We ran optB88-vdW on rev-vdW-DF2 geometries on an ordered monolayer of the thiol C12H26S (R-SH → RS* + H*, R = dodecyl, H* on a surface anion) on bare tetragonal SrTiO3(001), SrO-ended (remark: this kind of calculation missed its lab check; at one density or more, protons moved, so the layer isn't quite the equation's product) and found that its packing density with the lowest energy per molecule (out of 3.3 and 4.95) is 3.30 molecules/nm².
We ran optB88-vdW on rev-vdW-DF2 geometries on an ordered monolayer of the phosphonic acid C10H6F17O3P (R-PO(OH)2 → RPO3* + H2, R = 1H,1H,2H,2H-perfluorodecyl) on pristine (110) face of NiAl (remark: this kind of calculation missed its lab check) and found that its packing density with the lowest energy per molecule (out of 2.47, 2.89 and 3.46) is 3.46 molecules/nm².
We ran rev-vdW-DF2 on an ordered monolayer of the carboxylic acid C8H8O2 (R-COOH → RCOO* + H*, R = benzyl, H* on a surface anion) on Al2O3(0001) (α phase, clean surface) (remark: this kind of calculation missed its lab check; at one density or more, includes a rearrangement of the surface) and found that its packing density with the lowest energy per molecule (out of 2.56, 3.41 and 5.11) is 2.56 molecules/nm².